Simulation summary

With WC, we obtain for Ti3Pd2PtIn3 (P-62m) (remark: doubtful: it includes the strain energy of another functional's geometry) an energy of mixing ΔE<sub>mix</sub> (reference states: TiPdIn and TiPtIn, both in space group P-62m) of 29.60 meV per atom.